First-principles data

Q: What does optB88-vdW//rev-vdW-DF2 give for the β-hydrogen elimination Ru(C2H5)Cp(CO)2* → Ru(C2H4)Cp(CO)2* + H* over Ru(10$\bar{1}$5) precovered with 4.1 C$_2$H$_5$ per nm² (cell cross-section 1.69 nm^2) (remark: the same calculation in rev-vdW-DF2 missed its lab check on clean surfaces' barriers)?
A: The forward barrier E$_a$,fwd, referenced to the adsorbed reactant is 1.06 eV.

Q: What does optB88-vdW//rev-vdW-DF2 give for SiH$_3$CH$_3$(ads) → SiH$_2$CH$_3$(ads) + H(ads) over Si-precovered (14.4 per nm²) Ru/Si-terminated RuSi(110) of the CsCl type (cell cross-section 0.97 nm^2) (remark: the same calculation in rev-vdW-DF2 missed its lab check on clean surfaces' barriers)?
A: The forward barrier E$_a$,fwd, referenced to the adsorbed reactant is 0.82 eV and the E$_{TS}$ − E(gas-phase reactant) is 0.45 eV.

Q: What does rev-vdW-DF2 give for the reaction Ru(CH3NC(CH3)NCH2)(Me-amd)(CO)2* → Ru(Me-amd)(CO)2* + CH3NC(CH3)NCH2* on Al/Ru-terminated RuAl(110) (Me-amd: N,N'-dimethylacetamidinate) (remark: this method missed its lab check; the barrier may be far too high, as the path may not begin at the reactant's lowest pose)?
A: The forward barrier E$_a$,fwd, referenced to the adsorbed reactant is 0.88 eV.

Q: What does optB88-vdW//rev-vdW-DF2 give for the reaction Al(Me-amd)(C2H5)* → Al(C2H5)* + Me-amd* on Al/Cu-terminated θ-CuAl2(101) (Me-amd: N,N'-dimethylacetamidinate) (remark: the same calculation in rev-vdW-DF2 missed its lab check; DFT didn't follow the whole path)?
A: The forward barrier E$_a$,fwd, referenced to the adsorbed reactant is 0.72 eV.

Task: estimate the optB88-vdW//rev-vdW-DF2 result for the WCl$_5$* → WCl$_4$* + Cl* step on Si-terminated t-WSi$_2$(112) at a CH$_3$ precoverage of 4.8 nm⁻² (cell cross-section 1.24 nm^2) (remark: the same calculation in rev-vdW-DF2 missed its lab check on clean surfaces' barriers; an adsorbed state may be short-lived; the surface itself rearranges; the layer rearranges into a higher form than its reference, and a lower one may exist; getting through the layer probably has a higher barrier).
Answer: forward barrier E$_a$,fwd, referenced to the adsorbed reactant 0.75 eV

Q: What does r2SCAN+rVV10//rev-vdW-DF2 give for the reaction CH3CH(CH3)OH* → CH3CH(CH2)OH* + H* on Ir(111) precovered with 2.5 Me-amd per nm² (1.61 nm² cell, Me-amd: N,N'-dimethylacetamidinate) (remark: the same calculation in rev-vdW-DF2 missed its lab check on clean surfaces' barriers)?
A: The forward barrier E$_a$,fwd, referenced to the adsorbed reactant is 0.96 eV.

Q: What does RPBE//rev-vdW-DF2 give for breakdown of Hf(NH$_3$)I already adsorbed on Hf/N-terminated HfN(100) into HfI* and NH$_3$* (remark: the saddle is mainly another motion than the bond's breaking)?
A: The forward barrier E$_a$,fwd, referenced to the adsorbed reactant is 0.60 eV.

Q: What does RPBE//rev-vdW-DF2 give for the reaction Ni(EtCp)2* → Ni(cyclo[C(CHCH3)CHCHCHCH])(EtCp)* + H* on Ni/Si-terminated NiSi(111) precovered with 2.6 Si per nm² (cell cross-section 1.54 nm^2)?
A: The forward barrier E$_a$,fwd, referenced to the adsorbed reactant is 0.88 eV and the E$_{TS}$ − E(gas-phase reactant) is 0.54 eV.

Q: What does r2SCAN+rVV10//rev-vdW-DF2 give for H elimination from Mo((CH$_3$)$_3$CN)2(N(CH$_3$)$_2$)2* to Mo((CH$_3$)$_3$CN)2(CH$_3$NCH$_2$)(N(CH$_3$)$_2$)* + H* on the Mo(110) slab precovered by 5.7 CH$_3$ species per nm² (cell cross-section 1.75 nm^2) (remark: the same calculation in rev-vdW-DF2 missed its lab check on clean surfaces' barriers; getting through the layer probably has a higher barrier)?
A: The forward barrier E$_a$,fwd, referenced to the adsorbed reactant is 0.61 eV and the E$_{TS}$ − E(gas-phase reactant) is -0.37 eV.

Task: estimate the r2SCAN+rVV10//rev-vdW-DF2 result for the dissociation of adsorbed Si$_2$H$_6$ into adsorbed SiH$_3$SiH$_2$ and adsorbed H on the Si-terminated (111) surface of CoSi$_2$ precovered with 3.4 ethylcyclopentadienyl (EtCp) per nm² (cell cross-section 1.49 nm^2) (remark: the same calculation in rev-vdW-DF2 missed its lab check on clean surfaces' barriers; the layer has a lower arrangement that the search missed; the barrier may be too high, as the path starts above the reactants' lowest state; a lower path may have been missed).
Answer: forward barrier E$_a$,fwd, referenced to the adsorbed reactant 1.75 eV and E$_{TS}$ − E(gas-phase reactant) 1.39 eV

Task: estimate the RPBE//rev-vdW-DF2 result for SiBr$_2$Cl* → SiBrCl* + Br* on Si-terminated HfSi(210) (b < c < a).
Answer: forward barrier E$_a$,fwd, referenced to the adsorbed reactant 0.06 eV

Q: What does RPBE//rev-vdW-DF2 give for the reaction Rh(CH2CHCHCH2)(Cp)* → Rh(cyclo[CCHCHCHCH])(CH2CHCHCH2)* + H* on Rh(111) precovered with 1.9 (Cp) per nm² (cell cross-section 1.57 nm^2) (remark: an adsorbate's ring lies on the surface, and has nearly left its metal; an adsorbed state may be short-lived; the reactant is unbound in this method, so this means little)?
A: The forward barrier E$_a$,fwd, referenced to the adsorbed reactant is 0.64 eV.

Task: estimate the rev-vdW-DF2 result for the reaction Mo(C6H6)* → Mo(cyclo[CCHCHCHCHCH])* + H* on Si-terminated Mo5Si3(110) (remark: this method missed its lab check).
Answer: forward barrier E$_a$,fwd, referenced to the adsorbed reactant 1.62 eV

Q: What does optB88-vdW//rev-vdW-DF2 give for H$_2$* → 2 H* on the (110) facet of Al$_3$Ta, Al-terminated and precovered with 2.9 I per nm² (cell cross-section 1.4 nm^2) (remark: the same calculation in rev-vdW-DF2 missed its lab check on clean surfaces' barriers; the saddle is mainly another motion than the bond's breaking)?
A: The forward barrier E$_a$,fwd, referenced to the adsorbed reactant is 0.74 eV, the reverse activation energy relative to the separately adsorbed products is 1.17 eV and the E$_{TS}$ − E(gas-phase reactant) is 0.66 eV.

Task: estimate the optB88-vdW//rev-vdW-DF2 result for the reaction CH3N(CH3)NH* → CH3N(CH2)NH* + H* on Pt(111) (remark: the same calculation in rev-vdW-DF2 missed its lab check; the barrier may be too low, as DFT didn't follow the whole path).
Answer: forward barrier E$_a$,fwd, referenced to the adsorbed reactant 0.89 eV

Q: What does rev-vdW-DF2 give for Al(CH$_3$CH(CH$_2$)CH$_3$)F(ads) → AlF(ads) + CH$_3$CH(CH$_2$)CH$_3$(ads) on D0₂₃ ZrAl$_3$(110) (Al-terminated) (remark: this method missed its lab check)?
A: The forward barrier E$_a$,fwd, referenced to the adsorbed reactant is 0.60 eV.